Within PBEsol, HfFe4Al (F-43m) (tetrahedral spin order) is found to have a mean nearest-neighbour distance of 2.500 Å. Within PET-OMat-S (machine-learned potential), Sc6ZnS2 (P-62c) is found to have an incompressibility of 75 GPa. TlIH6 (R-3m) was studied in mBEEF, where its mean atomic volume equals 12.8 A^3/atom. Within SCAN, CaHgGe (P63mc) is found to have a density of electronic states g(E) within roughly 0.2 eV on either side of the Fermi level of 0.113 states/eV per atom. Within HSEsol, Mo4IrRhNi2 (P4/mmm) (remark: without LO-TO splitting) is found to have a highest optical phonon frequency at Γ of 253 cm^-1. Within PBEsol, y-Y2Si2O7 (-1% (010) biaxial strain) is found to have an effective mass of electrons of 0.48 m_0. Within vdW-DF3-opt1, YScO4 (Cm) (-1% (001) biaxial strain) is found to have a calculated direct band gap of 3.666 eV. Within WC, Cd5S3SeTe (R3m) is found to have a density of electronic states g(E) within roughly 0.2 eV on either side of the Fermi level of 0.144 states/eV per atom. Within PET-OMat-S (machine-learned potential), WCoNi6 (Fmmm) (remark: without LO-TO splitting) is found to have a highest optical phonon frequency at Γ of 272 cm^-1. Within PBEsol, Ta2Nb2SiC2 (R3m) (-1.2% (0001) biaxial strain) (remark: doubtful) is found to have a strain energy Es of 4.547 meV per atom. Within vdW-DF2, YPtP (P-6m2) is found to have a density of electronic states g(E) within roughly 0.2 eV on either side of the Fermi level of 0.411 states/eV per atom, an average Fermi velocity of 4.404 10⁵ m/s, a Voigt–Reuss–Hill shear modulus of 32.56 GPa, a Young's modulus (Voigt–Reuss–Hill average) of 88.56 GPa, an elastic stiffness constant C11 of 177.7 GPa and an elastic stiffness constant C12 of 131.4 GPa. Within r2SCAN, VHf2TaSi4 (Pmmm) (at p = 12 GPa) is found to have a lattice parameter along the a axis of 3.578 Å, a lattice parameter b of 4.406 Å, a unit cell dimension c of 7.437 Å, a ρ_calc of 9.931 g/cm^3 and a mean nearest-neighbour distance of 2.546 Å. FeTe (Fm-3m) (in the unit cell of GaTe) was studied in TASK, where its magnetic moment per atom equals 2.00 μB per atom. SrCaNI (P63mc) was studied in DD-PBE0, where its calculated bandgap equals 3.28 eV. Within r2SCAN, LuGaB2O6 (R-3) (-3% (0001) biaxial strain) is found to have a harmonic mean of the directional hole effective masses of 1.685 m_0, a strain energy Es of 23.70 meV per atom and an average in-plane stress (tensile positive) of -12.58 GPa. spinel MgIn2Se4 was studied in HSE03, where its calculated bandgap equals 1.72 eV. Within MACE-MPA-0+D3(BJ) (machine-learned potential), C5H11NO2 (P21/c) (at p = 2 GPa) (remark: without LO-TO splitting) is found to have a highest optical phonon frequency at Γ of 3456 cm^-1. Y3Sc3Zn2N2 (R-3m) was studied in HSE06, where its formation energy equals -0.95 eV atom⁻¹. Fe7Co3PdNi3 (P4mm) was studied in PBEsol, where its formation energy equals 0.01 eV atom⁻¹. C14H18Au2Cl4N2 (C2/m) (+1.5% (001) biaxial strain) was studied in HSE06+D3, where its longest Cl–neighbour distance in the first coordination sphere equals 2.730 Å and its out-of-plane strain normal to (001) equals -0.540 %. La2Fe2O3S2 (I4/mmm) (no spin) was studied in r2SCAN, where its density of electronic states g(E) within roughly 0.2 eV on either side of the Fermi level equals 0.941 states/eV per atom. Within PBEsol, RaMnTeO6 (P312) is found to have a lattice parameter along the a axis of 5.129 Å, a unit cell dimension c of 5.934 Å, a ρ_calc of 6.199 g/cm^3, a mean nearest-neighbour distance of 2.002 Å, a d_min(Ra–first shell) of 2.733 Å and a longest Ra–neighbour distance in the first coordination sphere of 2.733 Å. Within r²SCAN+D3(BJ), N (P63/mmc) (-1% (0001) biaxial strain) (remark: doubtful) is found to have a harmonic mean of the directional hole effective masses of 3.244 m_0. Within AM05, K2CuC2O6 (Fdd2) (at p = 9 GPa) is found to have a max. atomic spin moment ms of 0.531 μB.